Simulation summary

Q: What does r2SCAN+U+rVV10 give for GaTiSnCl6 (C2)?
A: The nearest neighbours (Ti–Cl) is 2.37 Å, the nearest neighbours (Sn–Cl) is 2.67 Å and the nearest neighbours (Ga–Cl) is 2.81 Å.

Q: What does r2SCAN meta-GGA give for ZrGeSi (Cmcm, no. 63)?
A: The nearest neighbours (Si–Si) is 2.40 Å, the nearest neighbours (Ge–Ge) is 2.64 Å and the nearest neighbours (Zr–Si) is 2.76 Å.

Q: What does r2SCAN meta-GGA give for AlNb3C (Cmcm, no. 63)?
A: The nearest neighbours (Nb–C) is 2.19 Å and the nearest neighbours (Nb–Al) is 2.71 Å.

Task: estimate the r2SCAN+rVV10 result for V2PtSe7 (C2/m, no. 12).
Answer: nearest neighbours (V–Se) 2.39 Å, nearest neighbours (Pt–Se) 2.48 Å and nearest neighbours (Se–Se) 2.52 Å

Task: estimate the r2SCAN+U result for CrYSr3O6 (R-3c, no. 167).
Answer: nearest neighbours (Cr–O) 2.03 Å, nearest neighbours (Y–O) 2.26 Å and nearest neighbours (Sr–O) 2.54 Å

Q: What does r2SCAN meta-GGA give for Rh2Zn (C2/m)?
A: The nearest neighbours (Rh–Rh) is 2.62 Å and the nearest neighbours (Rh–Zn) is 2.62 Å.

Q: What does r2SCAN+rVV10 give for Rb2CdP2Se6 (P21/c)?
A: The nearest neighbours (P–Se) is 2.18 Å, the nearest neighbours (Cd–Se) is 2.78 Å and the nearest neighbours (Rb–Se) is 3.45 Å.

Q: What does r2SCAN+rVV10 give for TcLiKBr6 (P-31c, no. 163)?
A: The nearest neighbours (Tc–Br) is 2.52 Å, the nearest neighbours (Li–Br) is 2.69 Å and the nearest neighbours (K–Br) is 3.20 Å.

Q: What does r2SCAN+rVV10 give for NiK3Cs2As2 (P6_3/mmc, no. 194)?
A: The nearest neighbours (Ni–As) is 2.27 Å, the nearest neighbours (K–Ni) is 3.32 Å, the nearest neighbours (K–As) is 3.35 Å and the nearest neighbours (Cs–As) is 3.73 Å.

Task: estimate the r2SCAN+U result for CuSrRaO3 (C2/m, no. 12).
Answer: nearest neighbours (Cu–O) 1.95 Å, nearest neighbours (Sr–O) 2.52 Å and nearest neighbours (Ra–O) 2.69 Å

Q: What does r2SCAN+rVV10 give for Fr2CuTaS4 (Fddd)?
A: The nearest neighbours (Ta–S) is 2.29 Å, the nearest neighbours (Cu–S) is 2.33 Å and the nearest neighbours (Fr–S) is 3.62 Å.

Q: What does r2SCAN meta-GGA give for Sn5InMg4 (P4/mmm, no. 123)?
A: The nearest neighbours (Mg–Sn) is 3.16 Å and the nearest neighbours (In–In) is 3.29 Å.

Task: estimate the r2SCAN+U result for U6O11 (Cm).
Answer: nearest neighbours (U–O) 2.23 Å

Task: estimate the r2SCAN meta-GGA result for ZrMnTlS3 (Cmcm, no. 63).
Answer: nearest neighbours (Mn–S) 2.33 Å, nearest neighbours (Zr–S) 2.62 Å and nearest neighbours (Tl–S) 3.22 Å

Q: What does r2SCAN meta-GGA give for Sc4RuRh (P4/mmm)?
A: The nearest neighbours (Sc–Ru) is 2.74 Å and the nearest neighbours (Sc–Rh) is 2.77 Å.

Q: What does r2SCAN+rVV10 give for K2TlHgBr5 (Cmc21)?
A: The nearest neighbours (Hg–Br) is 2.68 Å, the nearest neighbours (Tl–Br) is 3.11 Å and the nearest neighbours (K–Br) is 3.18 Å.

Task: estimate the r2SCAN meta-GGA result for Cu2PdSr2 (C2/m, no. 12).
Answer: nearest neighbours (Cu–Cu) 2.39 Å, nearest neighbours (Pd–Cu) 2.55 Å and nearest neighbours (Sr–Cu) 3.10 Å

Q: What does r2SCAN+rVV10 give for YLa4As5 (I4/m, no. 87)?
A: The nearest neighbours (Y–As) is 2.98 Å and the nearest neighbours (La–As) is 3.04 Å.

Q: What does r2SCAN meta-GGA give for Ga3TiZr4 (Pmm2, no. 25)?
A: The nearest neighbours (Ga–Ga) is 2.54 Å, the nearest neighbours (Ti–Ga) is 2.57 Å, the nearest neighbours (Zr–Ga) is 2.82 Å and the nearest neighbours (Zr–Ti) is 2.86 Å.

Task: estimate the r2SCAN meta-GGA result for Y7Ni16 (I-42m).
Answer: nearest neighbours (Ni–Ni) 2.40 Å and nearest neighbours (Y–Ni) 2.75 Å

Q: What does r2SCAN meta-GGA give for Zr3NbGa2C2 (P3m1)?
A: The nearest neighbours (Nb–C) is 2.22 Å, the nearest neighbours (Zr–C) is 2.28 Å, the nearest neighbours (Nb–Ga) is 2.86 Å and the nearest neighbours (Zr–Ga) is 2.95 Å.

Task: estimate the r2SCAN+U result for CrMgCaO4F (C2/c, no. 15).
Answer: nearest neighbours (Cr–O) 1.69 Å, nearest neighbours (Mg–F) 1.91 Å and nearest neighbours (Ca–F) 2.25 Å

Q: What does r2SCAN+rVV10 give for C3H7N4Cl (C2/c, no. 15)?
A: The nearest neighbours (H–N) is 1.02 Å, the nearest neighbours (C–H) is 1.08 Å, the nearest neighbours (C–N) is 1.34 Å and the nearest neighbours (H–Cl) is 2.28 Å.

Q: What does r2SCAN meta-GGA give for InAgBaGe2 (I-4m2, no. 119)?
A: The nearest neighbours (Ge–Ge) is 2.53 Å, the nearest neighbours (Ag–Ge) is 2.80 Å, the nearest neighbours (In–Ge) is 2.80 Å and the nearest neighbours (Ba–Ge) is 3.57 Å.

Task: estimate the r2SCAN meta-GGA result for MgCuNaS2 (P2/c, no. 13).
Answer: nearest neighbours (Cu–S) 2.13 Å, nearest neighbours (Mg–S) 2.49 Å and nearest neighbours (Na–S) 2.82 Å

Task: estimate the r2SCAN+rVV10 result for RbCmSe4 (P4/nbm).
Answer: nearest neighbours (Se–Se) 2.40 Å, nearest neighbours (Cm–Se) 3.02 Å and nearest neighbours (Rb–Se) 3.52 Å

Task: estimate the r2SCAN meta-GGA result for InRuY2C (P4/mmm, no. 123).
Answer: nearest neighbours (Ru–C) 1.97 Å, nearest neighbours (Y–C) 2.51 Å and nearest neighbours (Y–In) 3.19 Å

Task: estimate the r2SCAN meta-GGA result for RuFe2Sc6 (Immm, no. 71).
Answer: nearest neighbours (Fe–Fe) 2.13 Å, nearest neighbours (Sc–Ru) 2.60 Å and nearest neighbours (Sc–Fe) 2.61 Å

Q: What does r2SCAN meta-GGA give for AuSr2Si2 (C2/m, no. 12)?
A: The nearest neighbours (Si–Si) is 2.33 Å, the nearest neighbours (Au–Si) is 2.54 Å and the nearest neighbours (Sr–Si) is 3.17 Å.

Q: What does r2SCAN meta-GGA give for SnPt6Sc (P4/mmm, no. 123)?
A: The nearest neighbours (Pt–Pt) is 2.81 Å, the nearest neighbours (Sc–Pt) is 2.81 Å and the nearest neighbours (Pt–Sn) is 2.83 Å.

Q: What does r2SCAN meta-GGA give for NiFeBaP2 (I-4m2, no. 119)?
A: The nearest neighbours (Fe–P) is 2.25 Å, the nearest neighbours (Ni–P) is 2.25 Å and the nearest neighbours (Ba–P) is 3.37 Å.

Task: estimate the r2SCAN+U result for NpPO4 (P2_1/c, no. 14).
Answer: nearest neighbours (P–O) 1.53 Å and nearest neighbours (Np–O) 2.44 Å